First-principles data

crystal & symmetry & theory & calculated least direct gap [eV] \\
\hline
ScZnPS & No. 186 & hybrid DFT (HSE06) & 2.27 \\